{"formula": "olivine-type Ca₂SiSe₄", "xc": "r²SCAN+rVV10", "computed Kane energy at the minimum direct band gap [eV]": 0.07}
{"formula": "K₂Pb₂O₃", "sg": "I2₁3, no. 199", "xc": "G0W0 from r²SCAN (with r²SCAN's spin-orbit coupling added)", "computed G₀W₀+SOC gap difference E_g(direct) − E_g(fundamental) [eV]": 0.02}